Simulation summary

Cu3 Ni2 Zr1 (#191) was studied in PET-OMat-S (machine-learned potential), where its bulk modulus equals 149 GPa.
Within PET-OMAD-S (machine-learned potential), Al1 Pd5 (#59) is found to have a bulk modulus of 182 GPa.